DFT results

Crystal & Symmetry & System & Theory & Remark & Result \\
\hline
Si0.5Ge0.5(100)-(2×1), with one H on each dimer atom & - & surface Ge atom (bonded to H, 2 Si and Ge; level with the surface's top heavy atom; one of 2 alike) & r²SCAN ΔSCF on r²SCAN+rVV10 geometries & one random arrangement of the alloy; a 3p hole stands in for the 3d one & Ge 3d5/2 core ionization energy (vacuum-level reference, calibrated using one measured peak) 33.84 eV; Ge 3d5/2 binding energy shift relative to the substrate peak 0.21 eV; initial-state contribution to the Ge 3d5/2 core-level shift relative to the substrate peak 0.00 eV; screening component of the substrate-referenced germanium 3d5/2 binding-energy shift 0.21 eV \\
reaction GaI$_{2}$⁺(g) → GaI⁺(g) + I(g) & - & - & ωB97M-V//ωB97X-D3(BJ) & not checked against measurements & E$_{diss}$ at 0 K 2.59 eV \\
YF$_{3}$(010) & - & ligand transfer F* + Hacac → acac* + HF, which hands acac to a top Y atom (originally bonded to 8 F), 1.66 nm² cell & r²SCAN+rVV10 & - & length of the O–Y bond formed in the reaction, in the product geometry 2.24 Å \\
Pb atom dissolved interstitially in amorphous Al$_{2}$O$_{3}$ & - & charge +1, mean over cells' lowest sites & r2SCAN & a learned potential made the glass & QTAIM charge of Pb 0.76 e; M$_{tot}$ 1 μB \\
trigonal Te & P3121 & interstitial Zn, with the pure elements as reservoirs & r²SCAN+rVV10 with HSE06 band edges & an unsure finite-size correction; a lower state may be missing; not checked against measurements & formation energy with the Fermi level at midgap 0.56 eV; q minimizing the formation energy E$_{f}$(q) at E$_{F}$ = E$_{g}$/2 above the VBM 2 e \\
the gas-phase dissociative electron attachment e⁻ + CuH(hfac) → Cu(hfac) + H⁻ & - & hfac: hexafluoroacetylacetonato & B2GP-PLYP-D3(BJ)//ωB97X-D3(BJ) & not checked against measurements & thermochemical threshold E$_{th}$(0 K) 0.53 eV \\
the gas-phase reaction Rh(Me-amd)(CO)2 → Rh(Me-amd)(CO) + CO & - & Me-amd: N,N'-dimethylacetamidinate & a collision-limit estimate on ωB97M-V//PBE0-D3(BJ) with Lindemann falloff & not checked against measurements & log10 of the upper limit to the rate constant in s⁻¹ at 300 °C in 100 Pa of N$_{2}$ 0.1 \\
isolated neutral P–Ca atom pair & - & lowest electronic state found, classical scattering by the repulsive part of the potential, by centre-of-mass energy & scalar-relativistic ωB97M-V & not checked against measurements & momentum-transfer cross section at 100 eV 3.36 Å²; momentum-transfer cross section at 300 eV 1.92 Å²; momentum-transfer cross section at 1000 eV 0.830 Å²; momentum-transfer cross section at 3000 eV 0.361 Å² \\
hexagonal La2O3 & P-3m1 & In migration by the vacancy mechanism, path: the lowest for long-range travel within one plane, on La's site, paired with a vacancy of La, charge -3 & HSE06 & a rival form or path lies close; not checked against measurements & lowest eigenvalue of the saddle-point elastic dipole tensor relative to the orientation-averaged ground state (positive for lattice expansion) -6.9 eV; middle principal value of the elastic dipole difference between the transition state and the orientational average of the ground state, positive for expansion -1.4 eV; ΔP$_{max}$, largest principal elastic dipole of the transition state after subtracting the orientation-averaged ground-state dipole (positive for dilatation of the crystal) 8.5 eV \\
otherwise H-covered Si(110) & - & band of the Si-H stretch of SiH bonded to three Si (one mode per cell) at the reacting site before the step SiH3CH3(g) → SiH2CH3* + H* (at two bonded surface atoms (bare Si and bare Si)), 1.3 nm² cell & PBEsol & - & average length of the stretching bonds 1.507 Å \\
F/PtSi(010), MnP-type substrate, one adsorbed F atom per cell & - & 134 Å² surface cell & r2SCAN & not checked against measurements & fraction of reflected electrons with conserved in-plane wavevector 0.72; interband reflection probability of electrons 0.26 \\
alpha-gallium nitride & - & Ga$_{N}$ center, net spin 0 μB at charge +4 and 1 μB at charge +3 & r2SCAN & one charge is never the lowest (negative U); such values missed their lab check & full width at half maximum of the emission band at 0 K for electron capture at charge +4 0.38 eV \\
TiO$_{2}$ (rutile phase, 8-f.u. supercell, 1 Ti replaced with Hf) & - & (110) film clamped to the lattice of RuO2, space group Cm & r²SCAN+rVV10 & not checked against measurements; for one orientation of the dopants; its symmetry isn't settled & mean distance between titanium and its coordinating neighbours 1.959 Å; shortest Ti bond length 1.877 Å; Ti-site ECoN 5.9; maximum displacement of titanium atoms from their ideal sites 0.10 Å; mean distance between hafnium and its coordinating neighbours 2.054 Å; shortest Hf bond length 1.998 Å \\
wurtzite Ga$_{0.75}$Sc$_{0.25}$N containing 8.33 at.% boron relative to total cations & - & stress-free, one quasi-random Ga32Sc12B4N48 cell & r²SCAN+rVV10 & - & mean atomic charge of Ga from Bader analysis 1.65 e; mean atomic charge of B from Bader analysis 2.25 e; mean atomic charge of Sc from Bader analysis 1.89 e; mean atomic charge of N from Bader analysis -1.76 e \\
gaseous AsS2 & - & name: arsenic disulfide & ωB97X-D3(BJ) & - & ZPE 0.077 eV \\
the gas-phase reaction SnH3(NH2) → SnH3 + NH2 & - & - & ωB97M(2)//PBE0-D3(BJ) & not checked against measurements & BDE_298 315.1 kJ/mol \\
amorphous HfO2 with 6.7 OH per nm² & - & reaction O-H* + Hf(MeCp)2Me(OMe) → O-Hf(MeCp)2(OMe)* + CH4 (Hf(MeCp)2Me(OMe) = methoxo(methyl)bis(methylcyclopentadienyl)hafnium) at a full inhibitor layer of butylphosphonic acid (bound by BuPO3H2 + OH* → PC4H10O3* + H2O; 3.3 per nm²), less one molecule per cell,, 1.19 nm² cell, gas at 10 Pa & transition-state theory on rev-vdW-DF2//r²SCAN+rVV10 & not checked against measurements; a product has no bond to the surface, and might desorb; a surface atom is drawn up, over an unknown barrier; an unconfirmed saddle; one patch of a glass that a learned potential made; the separated products may be too high; with estimated vibrations & lg(r$_{net}$ / s⁻¹) per site, competing pathways excluded, T = 150 °C -1.8; lg(r$_{net}$ / s⁻¹) per site, competing pathways excluded, T = 250 °C -2.1; lg(r$_{net}$ / s⁻¹) per site, competing pathways excluded, T = 350 °C -2.3 \\
an isolated pair of neutral He and Pd atoms & - & lowest electronic state found, the interaction energy over the bare nuclei's repulsion & scalar-relativistic r²SCAN & not checked against measurements & screening function Φ(R = 1.3 Å) 0.00263; screening function Φ(R = 1.4 Å) 0.00154; screening function Φ(R = 1.5 Å) 0.000865; screening function Φ(R = 1.6 Å) 0.000454; screening function Φ(R = 1.8 Å) 8.34e-05; screening function Φ(R = 2 Å) -1.55e-05 \\
RuAl (CsCl prototype) with Ru replaced by Mo at the Σ5 [001](310) STGB & - & 3.55 solute atoms per nm² & r²SCAN + Landauer transport & this method missed its lab check on pure metals' clean boundaries; may not be converged & change in specific resistance relative to the clean grain boundary 0.47 fΩ m²; AR 2.87 fΩ m²; mean electron reflectance 78.9 %; Landauer conductance divided by cross-sectional area 0.2754 ×10¹⁵ S/m² \\
non-crystalline In-Ga oxide of metal composition In:Ga = 2:1 & - & O atom (neighbours In at 2.13 Å (which has 6 O), In at 2.16 Å (6 O), In at 2.17 Å (6 O), In at 2.35 Å (6 O); 2.87 Å from the defect) at interstitial H (charge -1; as H on metal; nearest metals In at 1.8 Å, In at 2.2 Å, In at 2.5 Å, In at 3.0 Å and In at 3.2 Å) & r²SCAN ΔSCF & not checked against measurements; a learned potential made the glass; usually not the lowest form at this charge; includes a lasting rearrangement of the glass; without the cell's charged background, about 0.2 eV higher per unit of positive charge & O 1s core-level binding energy shift relative to the O average in the defect-free film -0.03 eV \\
V_O–N complex near the a-Al$_{2}$O$_{3}$/bixbyite In$_{2}$O$_{3}$(001) interface & - & 0.1 Å into the amorphous Al2O3 from interface 1 & TASK & one site in one model; a metastable level in HSE06; the same calculation in HSE06 missed its lab check & (0/-1) charge-transition level measured from the valence-band top of bixbyite In$_{2}$O$_{3}$ 1.19 eV \\
a shorted capacitor of wurtzite AlN (0001) between Zr(0001) electrodes & - & 8 cation planes thick, hcp Zr strained to fit the film, single domain, at the interface that the polarization points away from & r²SCAN+rVV10 & not checked against measurements; an electrode reconstructed; an interface reacted & 2D density of N(film)···Zr(electrode) close contacts 72.1 per nm²; d$_{min}$(N_film–Zr_electrode) 2.23 Å; average N–Zr contact length (N in the film, Zr in the electrode) 2.24 Å; 2D density of Al(film)···Zr(electrode) close contacts 36.0 per nm²; d$_{min}$(Al_film–Zr_electrode) 2.88 Å; average Al–Zr contact length (Al in the film, Zr in the electrode) 2.89 Å \\
monoclinic HZO & Pc, no. 7 & V$_{Hf}$ center, polar orthorhombic phase, Hf and Zr in alternate (001) planes, charge -3, spin 1/2, about C1 symmetry, nucleus: Zr with 7 O at 2.03 to 2.31 Å, 4.14 Å from the atom with the most spin & r²SCAN on HSE06 geometries & this charge is never the stable one; the isotropic part is numerically unsure by about 3 MHz; the isotropic part lacks core polarization; in a test radical the isotropic part was over 25% off the all-electron value & ⁹¹Zr isotropic hyperfine coupling constant -16.0 MHz \\
ion-pair production in the gas phase (e + GeOF$_{2}$ → GeOF⁺ + F⁻ + e) & - & - & PBE0-D3(BJ)//ωB97X-D3(BJ) & not checked against measurements & thermochemical threshold E$_{th}$(0 K) 11.49 eV \\
amorphous SiC:H dielectric whose H atomic fraction is 42% (represented by Si$_{40}$C$_{44}$H$_{60}$) & - & reaction Si-H + HF → Si-F + H2 of one molecule with one Si-H bond, mean over 3 typical bonds & PBE0-D3(BJ) on r²SCAN+rVV10 geometries & the same calculation in r2SCAN+rVV10 missed its lab check on reaction energies; the glass is a bond-switching model & final-state energy relative to the free reactant molecule and pristine glass (by-product in the gas phase, negative if exoergic) -1.11 eV \\
beta-silicon nitride & - & Hg$_{Si}$ center, charge -2, atom: Si with 4 N at 1.63 to 1.75 Å, 3.2 Å from the defect & PBEsol ΔSCF on r²SCAN geometries & such values missed their lab check; the frozen core may make Si's shifts 10 to 20% too large & Si 2p BE shift vs. pristine crystal -1.45 eV \\
polar orthorhombic (space group No. 29) HfO$_{2}$ co-substituted with La (3.12% of cation sites) and Sc (3.12% of cation sites) plus compensating O-site vacancies (1.56% of O sites) & - & stress-free, one quasi-random Hf30LaScO63 cell, uniform polarization reversal with the polar and spacer layers swapping roles & r²SCAN+rVV10 & - & mean displacement of the anion sublattice relative to the cation sublattice 0.533 Å; anion effective charge Z$_{eff}$ averaged over its displacement -1.94 e \\
a bilayer of WSSe (Se-W-S from the bottom) on MoSSe (Se-Mo-S from the bottom) in AbA AcA stacking & - & sites lettered from the bottom, anions in capitals, strained to a common lattice & HSE06-D3(BJ) on r²SCAN+rVV10 geometries & not checked against measurements; sensitive to the layer spacing, which this method didn't relax & energy relative to AbA BaB stacking 126.84 meV per unit cell \\
PO* dissociation into O* + P* over Si-terminated IrSi(011) (axis order b < a < c) & - & - & rev-vdW-DF2 & this method missed its lab check & activation barrier relative to the adsorbed reactant 1.33 eV \\
N-for-O substitution in amorphous In-Zn oxide with 1 In to every 5 Zn & - & at an O site originally bonded to Zn at 1.96 Å, Zn at 1.99 Å, Zn at 2.01 Å, Zn at 2.09 Å, Fermi level at the conduction band minimum, against ½N2 and ½O2 & HSE06 & a learned potential made the glass; not checked against measurements, and a related check on crystals missed; a single hole may be bound too weakly; one site in one model & E$_{form}$, charge state 0 4.60 eV \\
wurtzite Ga$_{0.75}$Sc$_{0.25}$N containing 2.08 at.% indium relative to total cations & - & stress-free, one quasi-random Ga35Sc12InN48 cell, lowest unconstrained path found for polarization reversal in 48 formula units & HSE06 on r²SCAN+rVV10 geometries & not checked against measurements & switching barrier E$_{b}$ 89.1 meV per formula unit \\
gaseous MoF6 & - & name: molybdenum hexafluoride & B2GP-PLYP-D3(BJ)//ωB97X-D3(BJ) & not checked against measurements; spin-contaminated & vertical ionization energy 15.65 eV \\